Calculated properties

- MgRuNi2C (P4/mmm): PET-OMat-S (machine-learned potential) polycrystalline shear modulus in the Voigt-Reuss-Hill approximation 97.12 GPa, E_Hill 248.0 GPa, elastic constant C11 312.7 GPa, elastic constant C12 108.8 GPa, elastic constant C13 91.02 GPa, elastic constant C33 479.6 GPa
- LaTeF (P-6m2): PET-OMAD-S (machine-learned potential) polycrystalline shear modulus in the Voigt-Reuss-Hill approximation 29.87 GPa, E_Hill 73.60 GPa, elastic constant C11 71.31 GPa, elastic constant C12 40.35 GPa, elastic constant C13 15.79 GPa, elastic constant C33 129.0 GPa
- MgZr3N (Pm-3m): PET-OMAD-S (machine-learned potential) polycrystalline shear modulus in the Voigt-Reuss-Hill approximation 57.78 GPa, E_Hill 150.0 GPa, elastic constant C11 203.3 GPa, elastic constant C12 84.15 GPa, elastic constant C44 56.60 GPa, Hill-averaged Poisson ratio 0.298
- ordered Ta0.5Nb0.5C (R3m): SevenNet-0 (machine-learned potential) polycrystalline shear modulus in the Voigt-Reuss-Hill approximation 122.2 GPa, E_Hill 320.6 GPa, elastic constant C11 443.2 GPa, elastic constant C12 181.8 GPa, elastic constant C13 204.3 GPa, elastic constant C33 501.4 GPa
- ZnAg2TiS4 (I-4): MACE-MPA-0 (machine-learned potential) polycrystalline shear modulus in the Voigt-Reuss-Hill approximation 16.68 GPa, E_Hill 45.26 GPa, elastic constant C11 66.33 GPa, elastic constant C12 46.99 GPa, elastic constant C13 45.79 GPa, elastic constant C33 63.15 GPa
- Ta3MoSi2C2 (P3m1): MACE-MPA-0 (machine-learned potential) polycrystalline shear modulus in the Voigt-Reuss-Hill approximation 112.8 GPa, E_Hill 289.7 GPa, elastic constant C11 349.4 GPa, elastic constant C12 139.2 GPa, elastic constant C13 178.9 GPa, elastic constant C33 328.6 GPa
- Sc2AgZn (P4/mmm): PET-MAD-S 1.6 (machine-learned potential) polycrystalline shear modulus in the Voigt-Reuss-Hill approximation 38.32 GPa, E_Hill 98.52 GPa, elastic constant C11 110.8 GPa, elastic constant C12 59.53 GPa, elastic constant C13 60.49 GPa, elastic constant C33 107.0 GPa
- V2GaC (R3m): PET-OMat-S (machine-learned potential) polycrystalline shear modulus in the Voigt-Reuss-Hill approximation 117.7 GPa, E_Hill 284.3 GPa, elastic constant C11 311.9 GPa, elastic constant C12 69.23 GPa, elastic constant C13 102.6 GPa, elastic constant C33 286.2 GPa